Simulation summary

When the cubic ZrMo2(100)/orthorhombic perovskite BaTiO3(010) interface is calculated with r2SCAN+rVV10 (remark: this method failed a lab check: work of separation), the work of separation is 2.19 J/m².